With harmonic transition-state theory on r2SCAN+rVV10//rev-vdW-DF2, we obtain for CH2CHCHCO* + O* -> CHCHCHCO* + OH* on Ru (0001) (remark: the same calculation in rev-vdW-DF2 missed its lab check on barriers) a log10 k_fwd (s⁻¹ per site, unit coverages) at 200 °C of -3.4, a log10 k_fwd (s⁻¹ per site, unit coverages) at 300 °C of -0.5, a log10 k_fwd (s⁻¹ per site, unit coverages) at 400 °C of 1.6 and a log10 of the backward rate constant in site⁻¹ s⁻¹ at 300 °C and unit coverages of 2.0.
With harmonic transition-state theory on rev-vdW-DF2, we obtain for N2H4* + Cl* -> NH2NH* + HCl* on Mo (111) (remark: this method missed its lab check on barriers; freeing the products takes more than this barrier; a reactant or product has no intact minimum) a log10 k_fwd (s⁻¹ per site, unit coverages) at 200 °C of 0.3, a log10 k_fwd (s⁻¹ per site, unit coverages) at 300 °C of 2.6 and a log10 k_fwd (s⁻¹ per site, unit coverages) at 400 °C of 4.2.